Simulation summary

| crystal | space group | method | result |
|---|---|---|---|
| PtGa2Br8 | C2/m | HSE06 | calculated direct band gap 3.31 eV |
| ScLiSi | F-43m | r2SCAN | calculated direct band gap 0.98 eV |
| RuBeS2 | P3m1 | r²SCANh | E_f -0.7 eV atom⁻¹ |
| Ac2InSe4Cl | C2/m | HSE06 | calculated direct band gap 1.37 eV |
| Be3Zn2MgSe6 | C222 | r²SCANh | calculated direct band gap 3.80 eV; density 4.48 g/cc |
| Zr3Rh3Sn2Si | P-62m | PBE | mean atomic volume 18 A^3/atom |
| Rb3Sn2HO3 | P-3m1 | vdW-DF3-opt2 | E_f -1.2 eV atom⁻¹ |
| TiAl3ZnN5 | P3m1 | HSE06 | mean atomic volume 10 A^3/atom |